HSE06-D3(BJ)//r²SCAN+rVV10 with a ωB97M-V cluster correction run on (0001) face of alpha-quartz SiO2 bearing 9.7 fluorine atoms per square nanometer, etch step (*O)2SiF2 + HF(g) + H2O(g) → (*O)SiF3 + *OH + H2O(g) (HF breaking the Si-O back bond, with H2O as the proton's relay), in-plane cell area of 1.44 nm² (remark: r2SCAN+rVV10 missed its lab check on barriers; a barrierless path may exist; a better way to the gas may need less; a state may be no true minimum; the saddle may be that of another motion) finished: overall barrier (largest rise from any state to a later one, desorption included) = 0.88 eV
r²SCAN ΔSCF on r²SCAN+rVV10 geometries run on Si(100)-2×1 surface saturated with H–Si–Si–NH2 dimers, all oriented the same way within a row, surface Si atom (bonded to N and 2 Si, and to O of the adsorbate; 1.6 Å below the adsorbate-free surface's top heavy atom) beside reacted CO2 (inserted into a surface Si-Si bond), areal coverage of 0.85 per square nanometer (remark: other products may be lower) finished: core-level Si 2p3/2 binding energy (from the vacuum level of the adsorbate-free surface, calibrated to one measured line) = 104.79 eV, core-level Si 2p3/2 binding-energy shift (relative to the substrate's own line) = 1.55 eV, initial-state part of the Si 2p3/2 shift (relative to the substrate's own line) = 0.86 eV, final-state (screening) part of the Si 2p3/2 shift (relative to the substrate's own line) = 0.69 eV
r²SCAN + Landauer transport run on substitutional Co on the Ni site of the Σ9(221)[1-10] symmetric tilt grain boundary in CsCl-type NiAl, boundary loaded with 4.06 solute atoms per nm² (remark: this method missed its lab check on pure metals' clean boundaries; a lower structure may exist; the solute hardly binds there; the solute's site lies off the boundary plane; what a magnetic solute adds depends strongly on the functional; the functionals differ on the solute's moment; may not be converged) finished: specific resistance added to the clean boundary's = 0.050 fΩ m², specific resistance = 1.16 fΩ m², mean electron reflection probability = 55.2 %, Landauer conductance per area = 0.4743 ×10¹⁵ S/m²
r²SCAN+rVV10 run on P21/c monoclinic phase of HfO2 with Mg dopants on 6.25% of cation sites and Mo co-dopants on 6.25%, fully relaxed Hf28Mg2Mo2O64 supercell, one special quasi-random structure finished: mean Bader charge of Mg = 1.77 e, mean Bader charge of Hf = 2.72 e, mean Bader charge of Mo = 2.86 e, mean Bader charge of O = -1.33 e